a single Ti adatom on Cu(100) under 3% of biaxial tension; r2SCAN+rVV10; shortest distance to an Cu atom at the most stable adsorption site 2.51 Å; zad − z_top(clean) at the lowest-energy site 1.65 Å; net Bader charge at the lowest-energy adsorption site 0.97 e; Hirshfeld spin moment (absolute value) of the adsorbed atom at its global-minimum adsorption site 1.80 μ_B